{"compound": "diamond-cubic Ge", "space_group": "Fd3̄m", "system": "Co_Ge", "method": "the study of a defect (r2SCAN, against HSE06's band edges)", "energy of formation of the defect with the Fermi energy at the gap centre, in the growth limit that favours it [eV]": 1.47}
{"compound": "Rb₂PtC₂", "space_group": "P3̄m1", "method": "an optimally tuned hybrid (PBE-based)", "tuned short-range exact-exchange admixture [%]": 30.5, "quadratic spread of the Wannier function used to tune the functional [Å²]": 1.91}
{"compound": "Hf3PbN", "space_group": "Cmcm", "system": "(010) surface", "method": "BEEF-vdW, on RPBE's structures", "adsorption energy ΔE_O calculated with the BEEF-vdW functional [eV]": -3.37}
{"compound": "ZnAlPS", "space_group": "R3m", "system": "Si_P", "method": "the study of a defect (r2SCAN, against HSE06's band edges, with one trapped carrier's self-interaction removed)", "energy of formation of the defect with the Fermi energy at the gap centre, in the growth limit that favours it [eV]": 1.37}
{"compound": "CsAlO2", "space_group": "Fd-3m", "method": "r2SCAN+rVV10", "bulk modulus B [GPa]": 105}
{"compound": "Dy3Mn2Co7", "space_group": "R-3m", "system": "(01-12) surface", "method": "r2SCAN", "work function φ [eV]": 3.47}
{"compound": "monoclinic V₂O₃ (111̄) surface", "method": "r2SCAN+U", "ΔE_ads(H₂O) at a metal/metalloid cation site [eV]": -1.20, "ΔE_ads(NH₃) at a metal/metalloid cation site [eV]": -1.32, "adsorption energy difference (H₂O minus NH₃) at a metal or metalloid cation site [eV]": 0.12}
{"compound": "Fe₂CoAl", "space_group": "F4̄3m", "method": "r2SCAN", "ρ [g/cm3]": 7.06, "energy relative to competing phases [meV/atom]": 70, "E_coh [eV per atom]": 4.63, "total density of states (TDOS) at EF [per eV per atom]": 0.80}
{"compound": "SrNi₃Ge₂ (0001) surface", "space_group": "P6₃/mmc", "method": "RPA, on RPBE's structures", "RPA adsorption energy of CO [eV]": -0.75}
{"compound": "La₆CoPd₂ (011) surface", "space_group": "P2₁/c", "method": "PET-MAD", "adsorption energy of intact H₂ from a machine-learned potential, with geometries optimized by the same potential [eV]": -0.24}
{"compound": "PdZnIn (001) surface", "space_group": "Cmcm", "method": "r2SCAN", "work function φ [eV]": 4.22}
{"compound": "orthorhombic LaLuO₃ (100) surface", "method": "r2SCAN", "surface energy γ [J/m^2]": 1.18}
{"compound": "MgZn3Sb3", "space_group": "R-3", "method": "r2SCAN+rVV10", "atomic volume [Å³/atom]": 23.9}
{"compound": "BaY₂S₄", "space_group": "Pnma", "method": "HSE06", "calculated energy gap [eV]": 2.65}
{"compound": "CuZn₂(BC₄N₄)₃(CN)₄", "space_group": "Cm", "method": "r2SCAN+rVV10", "ρ [g/cm3]": 1.86, "energy relative to competing phases [meV/atom]": 598, "E_coh [eV per atom]": 5.63}
{"compound": "CeTe₂I₂", "space_group": "C2/m", "method": "r2SCAN+rVV10", "ρ [g/cm3]": 5.36, "energy relative to competing phases [meV/atom]": 101, "E_coh [eV per atom]": 3.55}
{"compound": "Zr₃In₂Al", "space_group": "P4/mmm", "method": "r2SCAN+rVV10", "shear modulus [GPa]": 60, "modulus of elasticity in tension [GPa]": 150}
{"compound": "CdIn₄As₄S", "space_group": "R3m", "system": "Oᵢ", "method": "r2SCAN+rVV10, against HSE06's band edges", "EA − EV [eV]": 0.39, "deepest defect transition level, from the nearer of the VBM and CBM [eV]": 0.09}
{"compound": "Ag₂ZnSiTeS₃", "space_group": "Cm", "method": "r2SCAN+rVV10", "shear modulus [GPa]": 19, "modulus of elasticity in tension [GPa]": 51}
{"compound": "MgHf₂N₃", "space_group": "Pnma", "method": "r2SCAN", "atomic volume [Å³/atom]": 11.2}
{"compound": "ScNbN2", "space_group": "P63/mmc", "system": "neutral N vacancy, N-rich", "method": "r2SCAN", "defect formation enthalpy ΔHf [eV]": 4.48}
{"compound": "τ-MnAl", "space_group": "P4/mmm", "measured": "MnAl (phase not stated): saturation magnetisation = 0.704 T; MnAl (τ, P4/mmm): ordered moment = 1.94 μB (for Mn)", "method": "r2SCAN", "maximum local moment m_max [μ_B]": 3.16, "μ_0M_s [T]": 0.00, "magnitude of the spin polarisation of the Fermi-level density of states [%]": 0.00, "energy gain of the FM state over the most stable alternative spin configuration [meV per magnetic atom]": -47.6}
{"compound": "TiAs₂", "space_group": "Pnnm", "method": "PBEsol", "calculated energy gap [eV]": 0.00}
{"compound": "YPd₂Ga (101) surface", "space_group": "Pnma", "method": "r2SCAN", "remark": "on (101), S next to Y, H to Pd", "H₂S dissociation barrier relative to the adsorbed molecule at the r2SCAN level [eV]": 0.02, "r2SCAN TS energy for H₂S dissociation relative to the gas-phase molecule and clean surface [eV]": -0.863}